DFT results

Crystal & Space group & Theory & Result \\
\hline
orthorhombic ZnAlF₅·2H₂O & Imma, no. 74 & r2SCAN meta-GGA & quadrupole coupling size (Al) 5.04 MHz; highest NQR line (Al) 1.51 MHz; field gradient Vzz (O) -16.5 ×10²¹ V/m²; field gradient's asymmetry (O) 0.51; quadrupole coupling size (O) 10.2 MHz; highest NQR line (O) 2.93 MHz \\
YbPdZn & Pnma & r2SCAN meta-GGA & quadrupole coupling size (Zn) 6.63 MHz; highest NQR line (Zn) 1.79 MHz \\
orthorhombic NiPdGe₂ & Pmn2₁, no. 31 & r2SCAN meta-GGA & quadrupole coupling size (Pd) 48.7 MHz; highest NQR line (Pd) 13.6 MHz \\
hexagonal LiVSeS & P6₃mc, no. 186 & r2SCAN meta-GGA & quadrupole coupling size (V) 4.39 MHz; highest NQR line (V) 0.912 MHz; field gradient Vzz (Se) -4.86 ×10²¹ V/m²; field gradient's asymmetry (Se) 0.14; field gradient Vzz (S) -2.36 ×10²¹ V/m²; field gradient's asymmetry (S) 0.13 \\
alpha-Na₃SbS₄ & - & r2SCAN meta-GGA & quadrupole coupling size (S) 32.3 MHz; highest NQR line (S) 16.2 MHz \\
tetragonal LaIn₂Ge & P4/mmm, no. 123 & r2SCAN meta-GGA & quadrupole coupling size (In) 148 MHz; highest NQR line (In) 23.0 MHz; field gradient Vzz (Ge) 16.2 ×10²¹ V/m²; field gradient's asymmetry (Ge) 0.00; quadrupole coupling size (Ge) 76.9 MHz; highest NQR line (Ge) 12.8 MHz \\
rhombohedral ThH₂Br₂ & R-3m, no. 166 & r2SCAN+rVV10 & quadrupole coupling size (H) 0.037 MHz; highest NQR line (H) 0.028 MHz; field gradient Vzz (Br) 2.95 ×10²¹ V/m²; field gradient's asymmetry (Br) 0.00; quadrupole coupling size (Br) 22.0 MHz; highest NQR line (Br) 11.0 MHz \\
SrDy2CuO5 & Pnma & r2SCAN+U & quadrupole coupling size (Cu) 72.1 MHz; highest NQR line (Cu) 36.1 MHz \\
CsZnSbTe3 & Cmcm & r2SCAN+rVV10 & quadrupole coupling size (Zn) 7.09 MHz; highest NQR line (Zn) 2.09 MHz; field gradient Vzz (Sb) 2.56 ×10²¹ V/m²; field gradient's asymmetry (Sb) 0.16; quadrupole coupling size (Sb) 33.6 MHz; highest NQR line (Sb) 10.0 MHz \\
hexagonal MnMoS₄ & P-6m2, no. 187 & r2SCAN+rVV10 & quadrupole coupling size (Mo) 4.19 MHz; highest NQR line (Mo) 1.26 MHz \\
TaVNi & Imma & r2SCAN meta-GGA & quadrupole coupling size (V) 2.93 MHz; highest NQR line (V) 0.607 MHz; field gradient Vzz (Ni) -3.06 ×10²¹ V/m²; field gradient's asymmetry (Ni) 0.43; quadrupole coupling size (Ni) 12.0 MHz; highest NQR line (Ni) 6.18 MHz \\
tetragonal SrEuCl₂F₂ & P4mm, no. 99 & r2SCAN meta-GGA & quadrupole coupling size (Eu) 22.5 MHz; highest NQR line (Eu) 6.74 MHz; field gradient Vzz (F) -0.54 ×10²¹ V/m²; field gradient's asymmetry (F) 0.35 \\
LaScMg2Ag4 & R-3m & r2SCAN meta-GGA & quadrupole coupling size (Sc) 3.09 MHz; highest NQR line (Sc) 0.661 MHz; field gradient Vzz (Mg) 0.98 ×10²¹ V/m²; field gradient's asymmetry (Mg) 0.00; quadrupole coupling size (Mg) 4.74 MHz; highest NQR line (Mg) 1.42 MHz \\
tetragonal Ba₂Sr₅CaRh & I4mm, no. 107 & r2SCAN meta-GGA & quadrupole coupling size (Ca) 1.74 MHz; highest NQR line (Ca) 0.374 MHz; field gradient Vzz (Rh) 0.36 ×10²¹ V/m²; field gradient's asymmetry (Rh) 0.00 \\
triclinic C₈H₁₀ClN₃O & P-1, no. 2 & r2SCAN+rVV10 & quadrupole coupling size (Cl) 5.67 MHz; highest NQR line (Cl) 3.24 MHz \\
trigonal TaBS & P-3m1, no. 164 & r2SCAN+rVV10 & quadrupole coupling size (B) 0.378 MHz; highest NQR line (B) 0.189 MHz; field gradient Vzz (S) -2.71 ×10²¹ V/m²; field gradient's asymmetry (S) 0.00; quadrupole coupling size (S) 4.55 MHz; highest NQR line (S) 2.28 MHz \\